First-principles data

Task: estimate the DFT-LDA result for AlW5Ta6 (No. 71).
Answer: density of electronic states g(E) within roughly 0.4 eV on either side of the Fermi level 0.666 states/eV per atom

Q: What does SG4 give for B2 Mo0.5W0.5?
A: The density of electronic states g(E) within roughly 0.4 eV on either side of the Fermi level is 0.534 states/eV per atom, the isotropic shear modulus μ (Hill approximation) is 144.9 GPa, the polycrystalline Young's modulus (Hill) is 375.1 GPa, the mixing energy relative to Mo and W in the Im-3m structure is -10.67 meV per atom, the ν_H is 0.294 and the polycrystalline longitudinal sound velocity is 5.772 km s⁻¹.

Q: What does DFT (PBEsol) give for a Ca-for-In substitution in ZnGaInO4 (No. 160) (on 1 of 4 sublattice sites)?
A: The total magnetization of the cell is 0.999 μB and the max. atomic spin moment m_s is 0.068 μB.

Task: estimate the PBEsol+DMFT result for the (100) surface plane of FeSrBa2O6 (No. 87) (film thickness 8.8 Å).
Answer: long-time d-shell moment in the paramagnet (maximum over sites) 2.936 μB and largest instantaneous d-shell magnetic moment 3.190 μB